Calculated properties

When the reaction Si-O-H* + SiCl4 → Si-O-SiCl3* + HCl (next cycle's ligand exchange; following O-H* + SiCl4 → O-SiCl3* + HCl and then O-SiCl3* + H2O → O-SiCl2(OH)* + HCl and then O-SiCl2(OH)* + H2O → O-SiCl(OH)2* + HCl and then O-SiCl(OH)2* + H2O → O-Si(OH)3* + HCl; the grafted Si is bonded to one O of the surface) on α-cristobalite SiO2(101) with 4.9 single silanols per nm² (1.63 nm² cell) is calculated with r²SCAN+rVV10, the TS bond length of the new H-Cl bond is 1.94 Å, the TS bond length of the new Si-O bond is 1.70 Å, the TS bond length of the new H-O bond is 1.11 Å, the transition-state O-H bond length, shorter of the two bonds broken is 1.02 Å, the interatomic O-H distance at the TS for the longer of two bonds that break is 1.31 Å and the saddle-point distance R(Si···Cl) of the bond broken in the reaction is 2.30 Å. When (1-102)-oriented α-phase Al2O3 (initially adsorbate-free) with 2 F substituted per O removed, at 6.6 O removed per nm² (surface area of 1.22 nm² per cell) is calculated with RPBE//r²SCAN+rVV10 (remark: a rebuilt layer, which a real surface needn't reach), the ΔV_vac relative to the unmodified surface, referenced to the bulk-like potential in the slab interior is 2.37 eV. We ran r²SCAN+rVV10 on the etch step (*F)(*O)3ZnF → the surface without it + ZnF2(g) (ZnF2 leaving; once the site has reacted with 2 HF) on bare wz-ZnO(10-10) slab (simulation cell of 1.34 nm²) (remark: not checked against measurements; a higher saddle may lie on the way; it's only for a move to another site; the saddle may be that of another motion) and found that its reaction barrier height is 2.39 eV, its E_a,rev (from adsorbed products) is 0.64 eV and its overall activation energy (maximum energy rise from any state to any later state, desorption included) is 3.68 eV. We ran PBEsol on r²SCAN geometries on interstitial Sn in ZrC (space group Fm-3m) (remark: not checked against measurements; it pushes an atom of C off its site) and found that its dissolution energy of Sn, referenced to bulk Sn is 8.14 eV. We ran harmonic transition-state theory on rev-vdW-DF2 on the reaction Hf(N(CH3)2)3(NH3)(Cp)* → Hf(N(CH3)2)2(NH3)(Cp)* + N(CH3)2* on Hf/N-terminated HfN(100) (remark: this method missed its lab check on barriers) and found that its log10 of the forward rate constant in s⁻¹ at 200 °C is 6.8, its log10 of the forward rate constant in s⁻¹ at 300 °C is 7.9, its log10 of the forward rate constant in s⁻¹ at 400 °C is 8.7 and its base-10 logarithm of the per-site reverse rate constant in s⁻¹ at 300 °C and unit coverages is 0.7. When the etch step (*Ge)2(*GeI)GeI + HI(g) → (*Ge)2GeI2 + *GeHI (HI breaking the Ge-Ge dimer bond) on I-terminated Ge(100)-(2×1) (one I per dimer atom) (simulation cell of 1.28 nm²) is calculated with rev-vdW-DF2//r²SCAN+rVV10 (remark: r2SCAN+rVV10 missed its lab check on barriers), the intrinsic activation barrier (referenced to the adsorbed reactants) is 1.95 eV, the relative TS energy (separated reactants = 0) is 1.72 eV, the reverse activation energy is 0.87 eV and the overall energy barrier (largest rise from any state to a later one) is 1.95 eV. We ran r2SCAN on Mg_Al–Zr_Al in wurtzite aluminum nitride (space group P6_3mc) (minimum-energy configuration at every charge state) (remark: not checked against measurements) and found that its minimum principal component of the elastic dipole tensor, charge state -1, Fermi level at the valence band maximum (positive for expansion) is 5.0 eV, its middle of the three eigenvalues of the elastic dipole P, charge state q = -1, Fermi level pinned at the VBM, P > 0 for expansion is 25.9 eV and its highest principal component of the elastic dipole tensor, P_max (charge state -1, Fermi level at the valence band maximum, positive for expansion of the host) is 27.5 eV. We ran DD-RSH-CAM on Ag on In's site in InAlP2 (space group P-4m2) (remark: less sure for a partly filled d or f shell) and found that its donor level (+/0) above E_v is 0.19 eV, its donor level (+/0) below E_c is 2.18 eV, its acceptor level (0/−) above E_v is 0.60 eV, its acceptor level (0/−) below E_c is 1.78 eV, its double acceptor level (−/2−) above E_v is 1.08 eV and its double acceptor level (−/2−) below E_c is 1.29 eV. We ran rev-vdW-DF2 on the reaction SiH3CH3* → CH3* + SiH3* on Si-terminated PtSi(011) (axes b < a < c) precovered with 5.1 F per nm² (1.58 nm² cell) and found that its d_TS(C-Si), breaking bond is 2.84 Å, its imaginary frequency of the transition state (magnitude, rigid slab) is 184 cm-1, its Q_ads^TS (Bader, net) is 0.32 e and its ΔZPE‡ (forward) is -0.03 eV. We ran ωB97M-V//ωB97X-D3(BJ) on the gas-phase formation of SiH2INHN(CH3)2 and HI from SiH2I2 and (CH3)2NNH2 by protonolysis and found that its Eckart tunnelling factor κ at 100 °C for the highest TS is 1.4, its Eckart tunnelling factor κ at 200 °C for the highest TS is 1.3, its Eckart tunnelling factor κ at 300 °C for the highest TS is 1.2 and its Eckart tunnelling factor κ at 400 °C for the highest TS is 1.1. We ran HSE06 on Ce on Al's site in InAl7N8 (space group Cm) (an ordered alloy, on the 2a site with 4 N neighbours at a mean 1.91 Å) and found that its Ce–N nearest-neighbour bond length for charge +1 is 2.15 Å, its off-centre displacement of the Ce atom at charge +1 is 0.05 Å, its Ce–N nearest-neighbour bond length for charge 0 is 2.25 Å and its off-centre displacement of the Ce atom at charge 0 is 0.05 Å. When the recoil ejection of F from the surface of H-terminated Si(111) (one H per surface Si) after addition of 3.5 HF per nm² (kick along the outward normal to the F atom, which has 1 F-Si bond to the surface and lies 0.28 Å below the highest atom, 1.15 nm² cell at 0 K, one trajectory after a recoil of 4.66 eV, the departing fragment being the kicked atoms with any ligands that hung on them, less any that have broken away) is calculated with r²SCAN molecular dynamics (remark: may be off, as the trajectory didn't conserve energy well), the upward displacement of the departing fragment at t = 8.06 fs is 0.53 Å, the upward displacement of the departing fragment at t = 17.01 fs is 1.01 Å, the upward displacement of the departing fragment at t = 36.51 fs is 1.51 Å, the upward displacement of the departing fragment at t = 56.01 fs is 2.01 Å, the upward displacement of the departing fragment at t = 146.01 fs is 2.51 Å and the upward displacement of the departing fragment at t = 285.51 fs is 3.03 Å. When an In atom (bonded to 5 O and 1 H; to 6 O without the defect; 2.03 Å from the defect) at an O vacancy holding one H (charge +1; as H on metal; the missing O was bonded to 2 In, 1 Ga and 1 Zn; nearest metals In at 2.0 Å, Zn at 2.1 Å, In at 2.4 Å, Ga at 3.0 Å and Ga at 3.3 Å) in In-Ga-Zn oxide (amorphous, 1:3:2 metal atomic ratio) is calculated with r2SCAN (remark: not checked against measurements; a learned potential made the glass; without the cell's charged background, about 0.2 eV higher per unit of positive charge; with the core hole its sign may differ), the initial-state In 1s binding energy relative to the average for indium in the defect-free film is 0.22 eV and the initial-state ΔBE(In 1s) vs. the same atom without the defect is 0.52 eV. We ran r²SCAN+rVV10 on the etch step (*Ge)(*GeCl)(*Si)SiCl + H(g) → Si-H-Ge, with the radical bridging the two atoms whose bond has parted (H• breaking the Si-Ge back bond, from the Si side) on Si0.5Ge0.5(100)-(2×1), with one Cl on each dimer atom (1.22 nm² cell) (remark: not checked against measurements; a structure isn't fully relaxed; its electronic state is in doubt; one random arrangement of the alloy) and found that its reaction energy from the separated reactants to the product is -0.73 eV. When a freestanding Hf0.5Zr0.5O2 membrane with (101) faces and 6 cation layers, derived from the polar oIII polymorph (Pca2_1) (polar c axis, layer-by-layer Hf/Zr ordering, no adsorbates) is calculated with HSE06 on r²SCAN+rVV10 geometries (remark: not checked against measurements; it may have no barrier to the lower form; only metastable), the vacuum level difference between the polar faces (positive minus negative) is -0.98 eV. We ran G0W0@ωB97X-D3(BJ)//ωB97X-D3(BJ) on gaseous SiH3Cl (name: chlorosilane) (remark: not checked against measurements) and found that its binding energy of occupied level 5, counted from the highest, with levels of like energy grouped is 25.5 eV.